DFT results

r2SCAN+rVV10 run on BiCu2InTe4 in P1 finished: ΔE_f = -0.24 eV per atom
r2SCAN meta-GGA run on PtTi4N3 in R-3m, #166 finished: K_0 = 253 GPa
r2SCAN meta-GGA run on Ta8Mn7In5 in P4/mmm, #123 finished: density = 11.74 g cm⁻³, E_hull (compound itself excluded from the hull) = 44 meV atom⁻¹, atomisation energy per atom = 4.96 eV per atom, density of states at the Fermi level = 0.33 per eV per atom
r2SCAN meta-GGA run on Sr3O2 in Fddd, #70 finished: volume = 23.0 Å³/atom
r2SCAN meta-GGA run on copper thiochromite (CuCr2S4) in Fd-3m, #227 finished: density = 4.13 g cm⁻³, E_hull (compound itself excluded from the hull) = -61 meV atom⁻¹, atomisation energy per atom = 4.13 eV per atom, density of states at the Fermi level = 0.28 per eV per atom
r2SCAN meta-GGA run on Rb3TlCu2Ti3Se8 in R-3m, #166 finished: ΔE_f = -1.05 eV per atom
GGA-PBEsol run on Cu9Co8Se16 in I-42m, #121 finished: maximum atomic magnetic moment μ_max = 1.22 μ_B, saturation magnetization = 0.00 T, Fermi-level spin polarization magnitude = 0.00 %
r2SCAN+rVV10 run on Ni2Au2Se5 in Pca21, #29 finished: ΔE_f = -0.18 eV per atom